Q: What does r2SCAN give for the (001) surface of Rb2CuCl2Br2 (space group Cmce) (3.6 Å film)?
A: The magnetization M is 0.14 μB per atom.

Q: What does HSE06 give for cubic WMoBa2O6 (space group Fm-3m)?
A: The magnetization M is 0.20 μB per atom.

Q: What does HSE06 give for an orthorhombic NbVO4(100) slab (space group Cmm2) (film thickness 13.1 Å)?
A: The magnetization M is 0.33 μB per atom.

Task: estimate the HSE12s result for tetragonal Pt7MnSi2 (space group I4/mmm) (remark: not the ground state).
Answer: magnetization M 0.48 μB per atom

Q: What does TM give for a nanosheet of monoclinic PtMnSe4 (space group C2/m) (1 ML) (remark: not the ground state)?
A: The magnetization M is 0.50 μB per atom.

Task: estimate the HSE06 result for a nanosheet of monoclinic RhMnCl6 (space group C2) (number of layers: 2).
Answer: magnetization M 0.50 μB per atom

Q: What does HSE06 give for cubic GaGd3O (space group Pm-3m)?
A: The magnetization M is 4.46 μB per atom.

Q: What does HSE06 give for the (100) surface of FePt4Ni3 (space group I4/mmm) (5.7 Å film)?
A: The magnetization M is 1.06 μB per atom.